Calculated properties

Crystal; Symmetry; System; Theory; Result
Bi2 Ge1 Ni1 O6; #146; -; r2SCAN+U; "phonon cutoff frequency 685 cm-1; arithmetic mean of the phonon frequencies 313 cm-1; Debye temp. (from avg. phonon frequency) 601 K; widest phononic band gap 26 cm-1; zero-point energy (ZPE) 58.3 meV/atom; gravimetric heat capacity at constant volume (298 K) 0.311 J/(g K)"
CuCd2GaS4; Cm; at 300 K; r²SCAN; "κ_ph 2.4 W/(m K); phonon thermal conductivity of the isotopically pure crystal 2.5 W/(m K); lattice thermal conductivity κ_L for 100 nm grains 1.5 W/(m K); phononic thermal diffusivity 1.4 mm²/s; ρc_v 1.74 MJ/(m³ K); heat-capacity-weighted anharmonic linewidth (% of frequency) 4.3"
Ga2 S2 Te1; #109; -; r2SCAN+rVV10; "a-axis thermal pressure coefficient at 300 K 0.86 MPa/K; ∂P_b/∂T at constant strain at 300 K 0.86 MPa/K; compressive thermal stress along c per unit temperature rise in a fixed cell at 300 K 0.85 MPa/K"
Ag3 Ge5 P6; #217; -; r²SCAN; "NLO coefficient d_powder 13.5 pm/V; maximum second-order NLO coefficient d for co-polarized fundamental and SH waves 18.5 pm/V; n 3.966; Miller's delta 0.004 pm/V"